DFT results

According to r²SCAN, Al2Ge2O7 [C2/c] has a net magnetic moment of 0.00 μB/atom.

At the GGA-PBEsol level, Sc2Nb2AlC3 [P63/mmc] shows a net magnetic moment of 0.00 μB/atom.

At the r²SCAN level, Ca3LaGe4 [Imm2] shows a net magnetic moment of 0.00 μB/atom.

According to rev-vdW-DF2, Se2Sn2Ta [Fmm2] has a net magnetic moment of 0.00 μB/atom.

At the r2SCAN+rVV10 level, Ba4InO [Cmcm] (remark: the magnetic order is undecided) shows a net magnetic moment of 0.17 μB/atom.

According to r²SCAN, C8LuMo4Sc3 [P-3m1] has a net magnetic moment of 0.00 μB/atom.

At the r2SCAN+U level, Ba3Cu26O16 [C222] shows a net magnetic moment of 0.00 μB/atom.

At the GGA-PBEsol level, Nb4Sc2Zn [I4/mmm] shows a net magnetic moment of 0.00 μB/atom.

According to HSEsol, AgHgInS3SeZn [P1] has a net magnetic moment of 0.00 μB/atom.

According to r2SCANh, F12Li3OSSeTa3 [P4/n] has a net magnetic moment of 0.00 μB/atom.

At the r2SCAN+rVV10 level, Li4MgTe3 [R-3m] shows a net magnetic moment of 0.00 μB/atom.

According to r²SCAN, Mg2CoH6 [Cm] has a net magnetic moment of 0.00 μB/atom.

According to r2SCAN+rVV10, Ba2Sn [Fm-3m] has a net magnetic moment of 0.00 μB/atom.

According to r2SCAN+rVV10, As2Be3Po2Si [P-4m2] has a net magnetic moment of 0.00 μB/atom.

According to r²SCAN, B2GeO6Sr [R-3] has a net magnetic moment of 0.00 μB/atom.

According to HSE, Au3Cu3Ta2Te8 [R3m] has a net magnetic moment of 0.00 μB/atom.

At the HSE level, ZnBe4Te5 [I-4] shows a net magnetic moment of 0.00 μB/atom.

According to r2SCAN+rVV10, Sn3TeSe2 [P21/c] has a net magnetic moment of 0.00 μB/atom.

At the r2SCAN+rVV10 level, AsGeTe3 [P21/m] shows a net magnetic moment of 0.00 μB/atom.

At the r2SCAN+rVV10 level, Ga2Ge3Se [I-4m2] shows a net magnetic moment of 0.00 μB/atom.

According to r²SCAN, HfN4Zr2 [R-3m] has a net magnetic moment of 0.00 μB/atom.

According to r2SCAN+rVV10, BiF6NO [P-1] has a net magnetic moment of 0.00 μB/atom.

According to r²SCAN, B2Co5Ga [I4/mcm] (remark: the magnetic order is undecided) has a net magnetic moment of 0.64 μB/atom.

At the r²SCAN level, CeO4Sr2 [Pbam] shows a net magnetic moment of 0.00 μB/atom.

According to r2SCAN+rVV10, CdMg3S4 [R-3m] has a net magnetic moment of 0.00 μB/atom.

According to r²SCAN, O3Sr2Ti [Immm] has a net magnetic moment of 0.00 μB/atom.

At the r2SCAN+rVV10 level, Cs4BeBiSb [R3m] shows a net magnetic moment of 0.00 μB/atom.

According to r2SCAN+rVV10, B2C2Mg3O12Si [C2] has a net magnetic moment of 0.00 μB/atom.

At the HSE level, Ca2O7SiTe [Imma] shows a net magnetic moment of 0.00 μB/atom.

According to HSE, PdRb2Te [Cmcm] has a net magnetic moment of 0.00 μB/atom.

At the r2SCAN+rVV10 level, Ag2Cd3I18Mg5 [P1] shows a net magnetic moment of 0.00 μB/atom.

According to r²SCAN, K8TaMo7O24 [Pm-3m] has a net magnetic moment of 0.00 μB/atom.